Simulation summary

a free-standing (010) film of 6 cation layers cut from polar orthorhombic (Pca21) ZrO2, polar axis c, with 4 H2O taken up on each face per 27 Å² cell by HSE06 on r2SCAN+rVV10 geometries (remark: not checked against measurements; some molecules are loosely bound and turn easily; sensitive to the arrangement of H; the k-mesh can miss a band edge) => ionisation energy (face with the higher vacuum level) 8.58 eV, ionisation energy (face with the lower vacuum level) 7.04 eV, electron affinity (face with the higher vacuum level) 3.00 eV, electron affinity (face with the lower vacuum level) 1.46 eV, calculated band gap (counting any surface states) 5.6 eV
a free-standing (110) film of 8 cation layers cut from monoclinic (P21/c) HfO2, with 1 × (O replaced by 2 Cl) on each face per 38 Å² cell by one-shot HSE06 on r2SCAN+rVV10 orbitals and geometries (remark: this method missed its lab check; the k-mesh can miss a band edge) => ionisation energy (from the bulk band edge, mean of both faces) 9.59 eV
a free-standing (100) film of 6 cation layers cut from antipolar orthorhombic (Pbca) Hf0.5Zr0.5O2, indexed on a 10.0 × 5.2 × 5.1 Å cell, Hf and Zr in alternate planes, at -1.5% biaxial strain, bare by r2SCAN+rVV10 (remark: not checked against measurements; the k-mesh can miss a band edge) => ionisation energy (face with the higher vacuum level) 7.49 eV, ionisation energy (face with the lower vacuum level) 7.17 eV, electron affinity (face with the higher vacuum level) 3.50 eV, electron affinity (face with the lower vacuum level) 3.18 eV, calculated band gap (counting any surface states) 4.0 eV